Computed values

Compound & Symmetry & Case & Method & Migration barrier by its own sites alone [eV] \\
\hline
orthorhombic Ge3 O8 Sn1 & No. 71 & vacancy-mediated Sn self-diffusion, ion charge: 4, path: the easiest & HSE06 on a learned potential's paths & 5.47 \\
TiFeIrGa & F-43m & Fe migration by the vacancy mechanism, path: the easiest & r²SCAN on a learned potential's paths & 6.38 \\